Hf₄InGa (space group P4/mcc); r2SCAN meta-GGA; DOS within ~0.4 eV of E_F 0.940 states/eV per atom
CaTaPd₆ (space group P4/mmm); OFR2 (remark: doubtful); DOS within ~0.4 eV of E_F 0.312 states/eV per atom
Ge₄SiC (space group I-4m2), antimony atom occupying a germanium lattice site (SbGe) (next to 2 C and 2 Ge), 1 in 20; DFT (PBEsol); DOS within ~0.4 eV of E_F 0.170 states/eV per atom
beta1-Cu₃Al (space group Fm-3m), scandium atom occupying an aluminum lattice site (ScAl), 1 in 8; MS-PBEl; DOS within ~0.4 eV of E_F 0.288 states/eV per atom
Sb₆S₂Se₂Te₅ (space group P-1), neutral selenium-on-antimony antisite (SeSb) (next to 1 S), 30-atom cell; DFT-LDA; DOS within ~0.4 eV of E_F 0.173 states/eV per atom
Hf₃Co₄Ge₄ (space group C2/m); HSE06 hybrid DFT; DOS within ~0.4 eV of E_F 0.362 states/eV per atom
Mo2PtC (space group P-3m1), S substituting for C, 1 in 9; HSE06 hybrid DFT; DOS within ~0.4 eV of E_F 0.567 states/eV per atom
rock salt PuS, nitrogen atom occupying a sulfur lattice site (NS), 1 in 16; DFT-LDA; DOS within ~0.4 eV of E_F 2.703 states/eV per atom; spin polarization around the Fermi energy 85.50 %; M_tot per cell 86.3 Bohr magnetons; maximum local spin moment 4.742 Bohr magnetons
Ti₂FeRh₂CuAl₂ (space group P-4m2), neutral iron-on-copper antisite (FeCu), 32-atom cell; r2SCAN meta-GGA; DOS within ~0.4 eV of E_F 0.357 states/eV per atom
Cu₃AsSe₄ (space group I-42m), tantalum atom occupying a copper lattice site (TaCu) (site 2 of 2), 1 in 15; HSE06 hybrid DFT (remark: doubtful: the run may have ended in a false, metastable or unconverged electronic or spin state); DOS within ~0.4 eV of E_F 0.216 states/eV per atom
HfZrGa₆ (space group P4/mmm), tin atom occupying a gallium lattice site (SnGa) (next to 8 Ga and 4 Hf), 1 in 24; HSE06 hybrid DFT; DOS within ~0.4 eV of E_F 0.377 states/eV per atom
PuNiGa (space group P31m), tantalum atom occupying a plutonium lattice site (TaPu), 1 in 9; DFT (PBEsol) (remark: not the ground state); DOS within ~0.4 eV of E_F 1.988 states/eV per atom; spin polarization around the Fermi energy 71.19 %; M_tot per cell 39.39 Bohr magnetons; maximum local spin moment 4.588 Bohr magnetons